{"formula": "Co₄Ni₄AsP₃", "sg": "No. 107", "case": "at 2.5 GPa", "xc": "HSE06", "theoretical band gap [eV]": 0.00}
{"formula": "SrNi3", "sg": "R-3m", "xc": "SevenNet-0 (machine-learned potential)", "lowest optical phonon at the zone centre (negative if imaginary) [cm⁻¹]": 56.97}
{"formula": "FrZnI₃", "sg": "No. 194", "xc": "PET-MAD-S 1.6+D3(BJ) (machine-learned potential)", "elastic constant C44 [GPa]": 4.48, "highest zone-centre vibration of the computed cell [cm⁻¹]": 168.7, "Poisson's ratio (Hill average)": 0.292}
{"formula": "BaSrIrGa", "sg": "No. 160", "xc": "HSEsol", "volume [Å³ per atom]": 34.0}
{"formula": "full-Heusler LuPd₂Sn", "xc": "r2SCAN+SOC", "density of states within about 0.2 eV of the Fermi level [states/eV per atom]": 0.411, "mean Fermi velocity [10⁵ m/s]": 6.040}
{"formula": "Ge₃Si", "sg": "No. 166", "xc": "r2SCAN", "theoretical band gap [eV]": 0.61}
{"formula": "W₂GaC", "sg": "No. 160", "case": "+2.4% isotropic strain within the (0001) plane", "xc": "r2SCAN", "strain normal to the (0001) plane [%]": -2.678}
{"formula": "TiNb₂Ru₃", "sg": "No. 123", "xc": "LAK", "density of states within about 0.2 eV of the Fermi level [states/eV per atom]": 1.001}